{"compound": "bare Ru(0001) slab", "system": "H2 adsorbed, 1.01 nm² cell", "method": "RPBE//r2SCAN+rVV10", "remark": "not checked against measurements; the adsorbed molecule has a nearly broken bond", "non-dissociative adsorption energy (negative if bound) [eV]": -0.27}